DFT results

rhombohedral Pb$_{4}$CdSTe$_{4}$ [R3m, No. 160] / r²SCAN / volume: 32 A^3/atom